| compound | symmetry | method | remark | net magnetic moment μ [μ_B/atom] |
|---|---|---|---|---|
| Pd8InSb2 | C2/m | DFT (r2SCAN) | - | 0.00 |
| RbAgBi2O4 | C2/m | DFT (r2SCAN) | - | 0.00 |
| Hf2TaSi2 | P4/mbm | DFT (r2SCAN) | - | 0.00 |
| W | Pm-3n, #223 | DFT (r2SCAN) | - | 0.00 |
| Rh3Te4 | C2/m, #12 | DFT (r2SCAN) | - | 0.00 |
| Zn3TeS2 | Cc, #9 | hybrid DFT (HSE06) | - | 0.00 |
| Y2PtZn16 | R3m | r2SCAN+rVV10 | - | 0.00 |
| NdSbSe | P4/nmm, #129 | r2SCAN+rVV10 | 4f moments left out | 0.00 |
| Ba2U2O7 | Imma, #74 | DFT (r2SCAN) | the magnetic order is undecided | 0.00 |
| Bi2Sn2S5 | P-3m1, #164 | HSE06+D3 | - | 0.00 |
| Mg3ZnSe4 | P-43m | r2SCAN+rVV10 | - | 0.00 |
| CeZnGe2 | I4/mmm, #139 | DFT (r2SCAN) | - | 0.00 |
| Hf3ZrO | R-3, #148 | DFT (r2SCAN) | - | 0.00 |
| ZrPdIn2 | Cmcm | DFT (r2SCAN) | - | 0.00 |
| ScAu4 | I4/m | MS2 | - | 0.00 |
| Pr3Ni4Ge4 | Immm, #71 | DFT (r2SCAN) | 4f moments left out | 0.00 |